Calculated properties

Zr2S3 (space group C2/m) | SCAN | electronic density of states near the Fermi level (within about 0.2 eV) 0.465 states/eV per atom
Ca4ZnO5 (space group I4) | PBEsol | volume 12.9 Å³/atom
ZrRuMnAl (space group F-43m), +0.8% uniaxial strain along [001] | r²SCAN | magnetic moment 0.87 μB/atom
LuNbCo4 (space group F-43m) | HSE06 | electronic density of states near the Fermi level (within about 0.2 eV) 0.538 states/eV per atom
RbNaZnSe2 (space group C2/c) | HSE06 | E_f -1.11 eV/atom
Zr3InN2 (space group P6_3/mmc), external pressure of 16 GPa | r²SCAN | cell parameter a 3.175 Å | lattice parameter c 19.84 Å | calculated density 7.987 g cm⁻³ | mean distance to the closest neighbouring atom 2.367 Å
A15 Nb3Si (space group Pm-3n), (001) biaxial strain, ε = -2.25% | r2SCAN+rVV10 (remark: doubtful) | energy relative to the unstrained structure 16.56 meV per atom
Hf5TaVC3 (space group P3m1) | r²SCAN | electronic density of states near the Fermi level (within about 0.2 eV) 0.390 states/eV per atom | DOS spin polarization near EF 16.61 % | max. atomic spin moment ms 2.080 Bohr magnetons
Nb3AlN2 (space group P6_3/mmc), (0001) biaxial strain, ε = -1% | HISS | electronic density of states near the Fermi level (within about 0.4 eV) 0.490 states/eV per atom | energy relative to the unstrained structure 2.655 meV per atom | ⟨σ∥⟩ (tension positive) -2.895 GPa
CdNi2Al (space group P4/mmm) | LDA | electronic density of states near the Fermi level (within about 0.2 eV) 0.511 states/eV per atom | mean Fermi speed 5.557 10⁵ m/s
AgAuO2 (space group Cmcm) | PBEsol | calculated density 9.558 g cm⁻³ | mean distance to the closest neighbouring atom 2.127 Å | cell parameter a 3.464 Å | cell parameter along the b axis 11.24 Å | lattice parameter c 6.013 Å | average nearest-neighbor distance at the 6-coordinate Ag site 2.450 Å
Cu2InSn (space group Cmmm) | PBEsol | min. optical phonon freq. at Γ (imag. as negative) -37.20 cm^-1